Computed values

r2SCAN gives Be₃Zn₃S₂Se₄ in Cm a mean bond length between the Be site and its 4 nearest neighbours of 2.224 angstrom.
PBEsol gives MgPbSn₄S₆ in P2/m an arithmetic mean of the Voigt and Reuss shear moduli of 29.18 GPa, a Young's modulus (Voigt–Reuss–Hill average) of 75.31 GPa, a maximum zone-centre vibrational frequency of the computational cell of 248.2 1/cm, a VRH Poisson's ratio of 0.290, a polycrystalline longitudinal sound velocity of 4.289 km/s and an isotropic aggregate V_S of 2.332 km/s.